First-principles data

NiZn2Tl3F9 in P-3m1 | r2SCAN+U | nearest-neighbour Ni–F distance: 2.04 Å | nearest-neighbour Zn–F distance: 2.06 Å | nearest-neighbour Tl–F distance: 2.90 Å
RuU3Na4N8 in R-3m | r²SCAN | nearest-neighbour U–N distance: 2.18 Å | nearest-neighbour Ru–N distance: 2.28 Å | nearest-neighbour Na–N distance: 2.55 Å
Y3Ni3Zn in Cmcm | r²SCAN | first-neighbor distance r(Ni–Ni): 2.45 Å | nearest-neighbour Ni–Zn distance: 2.52 Å | nearest-neighbour Y–Ni distance: 2.78 Å
SnTl2K2Br6 in C2/m | r2SCAN+rVV10 | nearest-neighbour Sn–Br distance: 2.99 Å | nearest-neighbour K–Br distance: 3.24 Å | nearest-neighbour Tl–Br distance: 3.28 Å
NiY2 in Cmc21 | r²SCAN | nearest-neighbour Y–Ni distance: 2.81 Å
iron oxyfluoride in P41212 | r2SCAN+U | nearest-neighbour Fe–O distance: 1.86 Å | nearest-neighbour Fe–F distance: 2.04 Å
Al2La4S in C2/m | r²SCAN | first-neighbor distance r(Al–Al): 2.67 Å | nearest-neighbour La–S distance: 2.92 Å
Mo5W2V2 in P-1 | r²SCAN | nearest-neighbour V–Mo distance: 2.64 Å | nearest-neighbour W–Mo distance: 2.69 Å
In2Ag3Ba2 in Cmcm | r²SCAN | first-neighbor distance r(Ag–Ag): 2.74 Å | nearest-neighbour Ag–In distance: 2.92 Å | nearest-neighbour Ba–Ag distance: 3.37 Å
Au2Pd6Ti in Fmmm | r²SCAN | nearest-neighbour Pd–Au distance: 2.72 Å | nearest-neighbour Ti–Pd distance: 2.72 Å
LiSrCrF6 in P312 | r2SCAN+U | nearest-neighbour Cr–F distance: 1.91 Å | nearest-neighbour Li–F distance: 2.02 Å | nearest-neighbour Sr–F distance: 2.43 Å
CsNa2CrO4 in I-42m | r2SCAN+U | nearest-neighbour Cr–O distance: 1.71 Å | nearest-neighbour Na–O distance: 2.37 Å | nearest-neighbour Cs–O distance: 2.96 Å
C18H16BrN in P-1 | r2SCAN+rVV10 | nearest-neighbour H–N distance: 1.01 Å | nearest-neighbour C–H distance: 1.08 Å | first-neighbor distance r(C–C): 1.33 Å | nearest-neighbour C–N distance: 1.38 Å | nearest-neighbour C–Br distance: 1.91 Å
Sr4N2AtBr in R-3m | r2SCAN+rVV10 | nearest-neighbour Sr–N distance: 2.64 Å | nearest-neighbour Sr–Br distance: 3.24 Å | nearest-neighbour Sr–At distance: 3.50 Å
Ni4MgCu3O12 in Im-3 | r2SCAN+U | nearest-neighbour Cu–O distance: 1.84 Å | nearest-neighbour Ni–O distance: 1.91 Å | nearest-neighbour Mg–O distance: 2.50 Å
HP-cesium pentaborate | r²SCAN | nearest-neighbour B–O distance: 1.36 Å | nearest-neighbour Cs–O distance: 3.13 Å